Calculated properties

rutile SnO2 in P42/mnm, Rh on Sn's site, net spin 2 μB at charge +1 and 1 μB at charge 0
functional: DD-r2SCAN
remark: such values missed their lab check
PL band width W(0 K) for electron capture by the +1 state: 0.48 eV
0 K emission peak width (FWHM) for capture of a VBM hole by the 0 charge state: 0.47 eV

the reaction Cu(P(CH3)3)(Cp)* → Cu(cyclo[CCHCHCHCH])(P(CH3)3)* + H* on Al/Cu-terminated θ-CuAl2(101)
functional: r2SCAN+rVV10//rev-vdW-DF2
remark: this method puts whole depositions too far uphill; a bond is so stretched that an adsorbate may be little more than its pieces
reaction energy for separately adsorbed reactants and products: -0.27 eV